DFT results

Q: What does DFT (r2SCAN) give for Co2 Ni1 Si2 V1 (0 1 0) (P2_1/m, #11) (3.5 Å thick layer)?
A: The density of states within about 0.2 eV of the Fermi level is 0.818 states/eV per atom.